compound, symmetry, case, theory, remark, result
4H-SiC, P63mc, "Cl on C's site next to P on C's site, 4H polytype, charge 0, on the C site with 4 Si at 1.88 to 1.90 Å and the C site with 4 Si at 1.89 Å, atom: Si with 2 C at 1.81 Å, 1 P at 2.10 Å and 2 Si at 2.42 to 2.43 Å, 2.1 Å from the defect", HSE06 ΔSCF on r²SCAN geometries, such values missed their lab check; the frozen core may make Si's shifts 10 to 20% too large, Si 2p BE shift referenced to the same crystallographic site in the pristine host -1.28 eV; Si 2p core-level binding energy shift relative to the average over Si sites in the perfect crystal -1.26 eV
SiO2 on 4H-SiC(1-100), -, "Si atom (bonded to 2 O at 1.64 to 1.66 Å, 1 C at 1.97 Å and 1 Si at 2.48 Å; 1.4 Å from the defect's centre; 1.6 Å into the amorphous SiO2 from the interface) at an O vacancy (charge 0; 2.6 Å into the amorphous SiO2 from the interface) in a stack", r²SCAN ΔSCF on HSE06 geometries, atoms' shifts narrowly missed their lab check; one small model of the interface; the frozen core made Si's shifts 12% too large in test molecules; includes this model's interface dipole, Si 2p core-level shift relative to the mean binding energy inside defect-free 4H-SiC 1.29 eV